Rh_{Mg} in magnesium oxide (MgO) (Fm3̄m, #225) (charge-state-specific ground-state geometry) was studied in DD-r²SCAN (remark: not checked against measurements), where its defect relaxation volume for q = 0 equals 4.0 Å³.